DFT results

An O atom (bonded to 3 In and 1 Zn; 3.63 Å from the defect) at interstitial H (charge +1; as a hydroxyl; nearest metals Zn at 2.6 Å, Zn at 2.6 Å, In at 2.8 Å, In at 2.9 Å and Ga at 3.2 Å) in low-density amorphous InGaZnO₄ (5.24 g/cm³) was studied in LAK on r2SCAN geometries (remark: such values missed their lab check; a learned potential made the glass), where its quadrupole coupling C_Q of ¹⁷O equals 2.15 MHz.